| Compound | Symmetry | Theory | Remark | Mixing energy relative to AuCu and AuAg in the P4/mmm structure [meV atom⁻¹] |
|---|---|---|---|---|
| Au₃Cu₂Ag | No. 12 | r²SCAN | doubtful: the cell and its end members may not have kept one structure | 35.80 |